Computed values

## Sr2Zn5Ge3 (space group P4mm)
r2SCAN results
calculated band gap: 0.00 eV

## monoclinic Cs2K2RuO4 (space group #12)
r2SCAN results
electron effective mass in a direction tilted 4 degrees from the a axis: 4.6 m_e
m_e* along b: 8.7 m_e
electron effective mass at 4° from c*: 22 m_e

## cubic ordered Hf0.5Ti0.5W2 (space group #216)
r2SCAN results
average volume of hafnium atoms by Bader partitioning: 14.3 Å3
average volume of titanium atoms by Bader partitioning: 11.1 Å3
average volume of tungsten atoms by Bader partitioning: 20.2 Å3

## tetragonal CsRb2AuO (space group #123)
r2SCAN+rVV10 results
cesium electric field gradient (V_zz): -31.8 ×10²¹ V/m²
η_Q(Cs): 0.00
absolute value of eQV_zz/h at the cesium nucleus: 2.64 MHz
Cs NQR frequency ν_NQR (highest line): 0.565 MHz
rubidium electric field gradient (V_zz): -20.6 ×10²¹ V/m²
η_Q(Rb): 0.00

## monoclinic KSrScSi2O7 (space group #14)
r2SCAN results
Pugh's ratio B/G: 1.84
speed of longitudinal sound waves: 6.87 km/s
transverse sound velocity: 3.86 km/s
mean sound speed: 4.30 km/s
θ_D: 542 K
minimum phonon thermal conductivity: 1.5 W/(m·K)

## cubic Nb9Mo7 (space group #221)
r2SCAN results
Nb–Mo nearest-neighbor distance: 2.78 Å
shortest Nb–Nb bond length: 2.82 Å

## La2ONCl (space group C2/m)
r2SCAN shifted to the HSE06 gap results
lowest photon energy with direct absorption coefficient α_dir ≥ 1 μm⁻¹: 3.46 eV
calculated blueshift of the absorption onset from the bandgap: 0.25 eV
lowest photon energy with direct absorption coefficient α_dir ≥ 10 μm⁻¹: 4.15 eV
direct optical absorption coefficient α at λ = 589 nm: 0.00 per μm
ideal solar cell efficiency for a 0.5 μm thick absorber with direct absorption only: 1.1 %

## tetragonal TiIr
r2SCAN results
Ti-3d N(E_F) per eV per Ti atom: 1.26
Ir-5d N(E_F) per eV per Ir atom: 0.37